Calculated properties

At the GGA-PBEsol level, ZrPt2NiSi4 (space group Pm) (-2.4% uniaxial deformation along [001]) shows a density of states N(E) averaged over approximately EF ± 0.2 eV of 0.530 states/eV per atom, an E_strained − E_unstrained of 2.490 meV atom⁻¹ and a uniaxial stress σ (positive in tension) of -2.138 GPa.

According to GGA-PBEsol, Cd3HgSe4 (space group R-3m) has a volume per atom of 22.4 Å³/atom.

According to EAM (force field), Co3Pt2Ni3 (space group P-4m2) (-0.8% biaxial strain in the (001) plane) has an E_strained − E_unstrained of 0.764 meV atom⁻¹ and a mean biaxial stress (tension positive) of -1.359 GPa.

According to PET-MAD-S 1.6 (machine-learned potential), CdGeAs2 (space group Aem2) (-0.8% biaxial strain in the (100) plane) has a volume per atom of 25.2 Å³/atom.

At the GGA-PBEsol level, a 2D form of germanium(II) selenide (GeSe) (both in-plane lattice constants changed by +1.5%) shows an ionization potential of 4.84 eV.

According to GFN1-xTB (tight binding), Ga3AlP3Sb (space group Amm2) has a bulk modulus B0 of 67 GPa.

At the r²SCAN level, cubic PbHfO3 (space group Pm-3m) shows a me* of 0.29 m_e.

At the r²SCAN+rVV10 level, W3MoS2Se6 (space group P3m1) (remark: doubtful: it includes the strain energy of another functional's geometry) shows a formation energy per atom of -0.72 eV atom⁻¹.